DFT results

NbWSe$_4$ (space group P-6m2); r2SCAN; density of electronic states g(E) within roughly 0.4 eV on either side of the Fermi level 0.394 states/eV per atom